Computed values

H at the Σ5 (310)/[001] symmetric tilt GB in body-centred cubic W, solute coverage of one atom per 0.79 nm² | DFT (PBEsol) (remark: the same calculation in r2SCAN missed its lab check) | solute trapping energy at the most stable trap site relative to an interstitial site in bulk W, negative if trapped -1.08 eV